According to Boltzmann equation in r2SCAN, AgCuSnTe4Zn (No. 82) has a r2SCAN average phonon linewidth-to-frequency ratio at 300 K of 2.1 %.

According to Boltzmann equation in r2SCAN, MnO5V2 (No. 63) (temperature: 300) has a r2SCAN average phonon linewidth-to-frequency ratio at 300 K of 3.1 % and a wave-like tunneling fraction of the lattice thermal conductivity at 300 K calculated with r2SCAN of 8.74 %.

At the Boltzmann equation in r2SCAN level, BiK5O5 (No. 5) shows a r2SCAN average phonon linewidth-to-frequency ratio at 300 K of 14.0 %.

At the Boltzmann equation in r2SCAN level, C3Hf4Pd (No. 166) shows a r2SCAN average phonon linewidth-to-frequency ratio at 300 K of 3.2 %.

At the Boltzmann equation in r2SCAN level, La2SnTe (C2/c) shows a r2SCAN average phonon linewidth-to-frequency ratio at 300 K of 0.4 %.